At the HSE level, CrCs2F6 [#225] shows a net magnetic moment μ of 0.2 Bohr magnetons per atom.
According to r2SCAN+rVV10, CoRh4(11-20) surface [#166] (film thickness 6.6 Å) has a net magnetic moment μ of 0.9 Bohr magnetons per atom.
At the vdW-DF level, FeSrCa2O6 [#87] (remark: doubtful: the run may have ended in a false, metastable or unconverged electronic or spin state) shows a net magnetic moment μ of 0.3 Bohr magnetons per atom.
At the rVV10 level, a two-dimensional crystal of NiCo3O8 [#166] (1-layer slab) shows a net magnetic moment μ of 0.2 Bohr magnetons per atom.
At the GGA-PBEsol level, Ni2Co3Rh(11-20) surface [#156] (film thickness 3.8 Å) shows a net magnetic moment μ of 1.3 Bohr magnetons per atom.
At the r²SCAN level, the (110) surface of Fe2Co2Ni [I4mm] (6.9 Å film) shows a net magnetic moment μ of 2.1 Bohr magnetons per atom.
According to r²SCAN, Pd4Pt4Fe(110) surface [#139] (film thickness 11.6 Å) has a net magnetic moment μ of 0.7 Bohr magnetons per atom.
At the DFT-LDA level, Ni2Co4Fe [#160] shows a net magnetic moment μ of 1.4 Bohr magnetons per atom.
At the r²SCAN level, GaInCo4Y4 [#83] (remark: doubtful: it relaxed to a cell whose proportions differ from the given one's by over 8%) shows a net magnetic moment μ of 0.4 Bohr magnetons per atom.
At the GGA-PBEsol level, Ni5FeMn4(101) surface [#123] (film thickness 10.7 Å) shows a net magnetic moment μ of 2.1 Bohr magnetons per atom.
At the GGA-PBEsol level, Y2Co2Sn [P2/m] shows a net magnetic moment μ of 0.3 Bohr magnetons per atom.
According to r²SCAN, MnLiNaI3Br [#1] has a net magnetic moment μ of 0.7 Bohr magnetons per atom.